Simulation summary

| crystal | space group | case | theory | E$_{surf}$ [J m-2] |
|---|---|---|---|---|
| D022 ZrAl3 | I4/mmm | (100) surface, 7.9 Å film | PET-OMAD-S (machine-learned potential) | 1.79 |